Simulation summary

Compound; System; Theory; Result
reactant complex of the gas-phase protolysis NbH3Cp2 + HCOOH → NbH3(HCOO)Cp + CpH; singlet state; ωB97X-D3(BJ); "Nb-C distance (bond that the reaction breaks) 2.37 Å; Nb-C Mayer bond order (bond that the reaction breaks) 2.08; H-O distance (bond that the reaction breaks) 1.00 Å; H-O Mayer bond order (bond that the reaction breaks) 0.86; Nb-O distance (bond that the reaction forms) 3.95 Å; Nb-O Mayer bond order (bond that the reaction forms) 0.00"
transition state of the gas-phase protolysis NbH3Cp2 + N2H4 → NbH3(NH2NH)Cp + CpH; on the singlet potential energy surface; ωB97X-D3(BJ); "Nb-C distance (breaking bond) 2.89 Å; Nb-C Mayer bond order (breaking bond) 0.41; H-N distance (breaking bond) 1.43 Å; H-N Mayer bond order (breaking bond) 0.29; Nb-N distance (forming bond) 2.15 Å; Nb-N Mayer bond order (forming bond) 1.09"